Compound, Space group, System, Method, Remark, Result
monoclinic HfO2, P21/c, "Lu on Hf's site next to interstitial Cu, in its lowest form at each charge", DD-r²SCAN, the supercell may bias an open shell's anisotropy; not checked against measurements, "strain derivative of the defect formation energy, dE_f/dε, for biaxial tension in the (001) plane, q = +1, E_F at the VBM -212 meV/%; ∂E_form/∂ε for [100] uniaxial loading with free lateral relaxation, tensile strain positive, charge +1, Fermi energy at the VBM -101 meV/%"
amorphous Zr2Al2O7, -, "reaction Zr-O + HBr → Zr-Br + H-O of one molecule with one Zr-O bond, at one 2.03 Å bond picked for a low transition state, with the attacked Zr bonded to 7 O, and the leaving O to 1 Al and 2 Zr at angles of 104° and 129° to the bond", rev-vdW-DF2 on r²SCAN+rVV10 geometries, the same calculation in r2SCAN+rVV10 missed its lab check on reaction energies; a learned potential made the glass; other bonds change too; the search is unsure in glasses with a metal; the molecule falls apart with no barrier; the attacked bond doesn't fully break, "reaction energy ΔE referenced to the isolated molecule and the bare glass, negative if favorable 0.60 eV"
non-crystalline In-Zn oxide of metal composition In:Zn = 1:5, -, "O atom (bonded to 4 Zn; 3.03 Å from the defect) at an O vacancy with one H 2.2 Å away (charge -1; as H on metal; the missing O was bonded to 4 Zn; the metals nearest to the vacant site are Zn at 1.6 Å, Zn at 1.6 Å, Zn at 1.9 Å, Zn at 2.3 Å and Zn at 3.4 Å)", HSE06 on r²SCAN geometries, "such values missed their lab check; a learned potential made the glass; it may ionize in a larger cell; metals trap two of the electrons, and in HSE06 such forms are almost never as stable as charge +1", C_Q (e²qQ/h) of ¹⁷O -3.38 MHz
gaseous TaO(NH2)2, -, name: diamidooxotantalum, binary-encounter-Bethe (BEB) theory on G0W0 levels//ωB97X-D3(BJ), not checked against measurements, maximum total electron-impact ionization cross section 12.6 Å²; energy of the electron-impact ionisation cross-section maximum 76 eV
α-PbO2-type (TiO2)_16 cell with La occupying 1 and V occupying 1 of the Ti positions, -, "minimum-energy configuration among those examined, symmetry P1, at zero applied stress", r²SCAN+rVV10, not checked against measurements; the α-PbO2-type cell is partly reconstructed; the α-PbO2-type cell's phonons weren't tested, average distance from Ti to its bonded neighbors 1.937 Å; effective number of neighbours coordinating titanium 5.3; average distance from V to its bonded neighbors 1.799 Å; effective number of neighbours coordinating vanadium 4.5; average distance from La to its bonded neighbors 2.336 Å; effective number of neighbours coordinating lanthanum 6.2
perovskite (SrZrO3)_8 containing 6 substitutional Hf at Zr positions, -, "single stress-free SQS cell, P21/m", r²SCAN+rVV10, not checked against measurements, average distance from Sr to its bonded neighbors 2.683 Å; shortest nearest-neighbour bond length at Sr sites 2.502 Å; effective number of neighbours coordinating strontium 8.1; maximum displacement of strontium atoms from their ideal sites 0.17 Å; average distance from Hf to its bonded neighbors 2.079 Å; shortest nearest-neighbour bond length at Hf sites 2.076 Å
polar orthorhombic (Pca21) Hf0.25Zr0.75O2 with Al on 6.25% of the cation sites and compensating vacancies on 1.56% of the O sites, -, "stress-free, one quasi-random Zr23Hf7Al2O63 cell, uniform polarization reversal through the tetragonal structure", r²SCAN+rVV10, not checked against measurements, "barrier height for polarization switching 38.6 meV per formula unit; reaction energy of polarization switching, E_final − E_initial, without dopant rearrangement 37.8 meV per formula unit; P_s = ΔP/2 along the c axis 39.3 μC cm⁻²"
low quartz (O2Si), -, "C(O)–Li(i) center, net spin moment: 1 μB for charge +2, 2 μB for charge +1, metastable defect configuration for charge +2", HSE06 hybrid DFT, one charge is never the lowest (negative U); it has rearranged away from the named sites; the pair isn't bound at some charges, configuration-coordinate difference ΔQ between the q = +2 and q = +1 equilibrium geometries 5.84 amu^½ Å; ΔR_max between charge states +2 and +1 1.76 Å
wurtzite AlN, P63mc, "Zr on Al's site next to Zr on Al's site, charge +1, spin 1/2, about Cs symmetry, nucleus: N with 2 Al at 1.85 to 1.87 Å and 2 Zr at 2.06 to 2.07 Å, 2.06 Å from the atom with the most spin", r²SCAN on HSE06 geometries, -, ¹⁴N nuclear quadrupole coupling constant 0.83 MHz; net unpaired spin inside the atomic Voronoi polyhedron 0.067 electrons
the reaction Ni(CH2CHCH2)2* → Ni(CH2CHCH2)(CH2CHCH)* + H* on Al/Ni-terminated NiAl(110) precovered with 2.1 CH2CHCH2 per nm², -, 0.94 nm² cell, r²SCAN+rVV10//rev-vdW-DF2, the same calculation in rev-vdW-DF2 missed its lab check on clean surfaces' barriers; it binds differently on the clean surface, "transition-state destabilization relative to the clean surface, both energies referenced to the gas (positive = less stable) 0.43 eV"
perfect crystal of fluorite NiSi2, -, "uniaxially strained normal to (111) at 0 K, clamped laterally, no shear deformation, smallest cell, slip suppressed by construction", r2SCAN meta-GGA, not checked against measurements, theoretical tensile strength (peak normal stress) 29.1 GPa
protonolysis reaction Ti(CH3)Cl3(g) + HCOOH(g) → Ti(HCOO)(CH3)Cl2(g) + HCl(g), -, -, r²SCAN-D4//ωB97X-D3(BJ), the same calculation in ωB97M-V missed its lab check on transition metals' reaction enthalpies, molar reaction enthalpy Δ_rH at T = 298 K 16.3 kJ mol⁻¹